With r2SCAN+rVV10//rev-vdW-DF2, we obtain for the reaction Al(CH3CH(CH2)CH3)2Cl* → Al(CH3CH(CH2)CH3)Cl* + CH3CH(CH2)CH3* on Al/Cu-terminated θ-CuAl2(101) (remark: the same calculation in rev-vdW-DF2 missed its lab check) an activation barrier from the adsorbed reactant of 0.33 eV and an energy of the transition state relative to the gas-phase reactant of -1.41 eV.
Calculations on the recoil ejection of Cl from the surface of OH-bearing amorphous SiO2 in reconstructed form, with HCl added at 2.8 per nm² (kick along the outward normal to the Cl atom, which has no covalent bonds to the surface and lies 0.25 Å below the highest atom, 1.45 nm² cell at 0 K, one trajectory after a recoil of 1.915 eV, the departing fragment being the kicked atoms with any ligands that hung on them, less any that have broken away) with r2SCAN molecular dynamics (remark: may be off, as the trajectory didn't conserve energy well; a learned potential made the glass) yield a magnetic moment within the departing fragment's atomic spheres (at 16.3 fs) of 0.00 μB, a magnetic moment within the departing fragment's atomic spheres (at 34.3 fs) of 0.00 μB, a magnetic moment within the departing fragment's atomic spheres (at 55.3 fs) of 0.00 μB, a magnetic moment within the departing fragment's atomic spheres (at 88.3 fs) of 0.00 μB, a magnetic moment within the departing fragment's atomic spheres (at 119.8 fs) of 0.00 μB and a magnetic moment within the departing fragment's atomic spheres (at 149.8 fs) of 0.00 μB.
Calculations on an O atom (bonded to 1 In and 3 Zn; 3.29 Å from the defect) at an O vacancy holding one H (charge -1; as H on metal; the missing O was bonded to 3 In and 1 Zn; nearest metals In at 2.1 Å, In at 2.1 Å, Zn at 2.2 Å, In at 2.6 Å and Zn at 3.7 Å) in amorphous In-Ga-Zn-O (In:Ga:Zn = 10:1:1) with LAK on r2SCAN geometries (remark: such values missed their lab check; a learned potential made the glass; it may ionize in a larger cell; metals trap two of the electrons, and in HSE06 such forms are almost never as stable as charge +1; the sign means little, as η is near 1) yield a quadrupole coupling C_Q of ¹⁷O of -1.80 MHz.
Calculations on an O atom (of a hydroxyl; neighbours In at 2.24 Å (which has 3 O), In at 2.29 Å (5 O), In at 2.33 Å (7 O); H at 0.994 Å; 0.99 Å from the defect) at interstitial H (charge -1; as a hydroxyl; nearest metals In at 2.6 Å, In at 2.6 Å, In at 2.6 Å, Ga at 2.8 Å and In at 2.9 Å) in a-InGaO (In:Ga = 2:1) with r2SCAN (remark: such values missed their lab check; a learned potential made the glass; it may ionize in a larger cell; metals trap two of the electrons, and in HSE06 such forms are almost never as stable as charge +1) yield a quadrupole coupling C_Q of ¹⁷O of -4.53 MHz and a field-gradient asymmetry η of 0.10.
With r2SCAN, we obtain for a Bi atom occupying a Nb lattice site in niobium carbide (NbC) (Fm-3m, No. 225) (rich limits from the elemental reference phases or the onset of spontaneous vacancy formation, neglecting secondary compound phases) (remark: not checked against measurements) a solution energy (Nb-rich, Bi from bulk Bi) of 6.28 eV and a solution energy (C-rich, Bi from bulk Bi) of 6.21 eV.
With r2SCAN, we obtain for Ga on Zr's site next to Ge on Zr's site in monoclinic ZrO2 (P21/c) (charge -3, atom: Ga with 6 O at 1.93 to 2.31 Å, part of the defect) a Bader charge of Ga (ground state) of 1.98 e.
Calculations on an ordered monolayer of the carboxylic acid C12H24O2 (R-COOH → RCOO* + ½ H2, R = undecyl) on clean Ta(110) (molecular coverage 4.35 nm⁻², 1 per periodic cell) with rev-vdW-DF2 (remark: not checked against measurements) yield a work function of the uncoated surface of 4.98 eV.
Calculations on a Zn atom (bonded to 4 O; 3.36 Å from the defect) at an O vacancy holding one H (charge -1; as H on metal; the missing O was bonded to 4 Zn; nearest metals Zn at 1.6 Å, Zn at 1.7 Å, Zn at 1.7 Å, Zn at 2.2 Å and Zn at 3.5 Å) in amorphous Ga-Zn oxide (Ga:Zn = 1:5) with r2SCAN (remark: such values missed their lab check; a learned potential made the glass; metals trap two of the electrons, and in HSE06 such forms are almost never as stable as charge +1) yield a quadrupole coupling C_Q of ⁶⁷Zn of -14.3 MHz and a field-gradient asymmetry η of 0.53.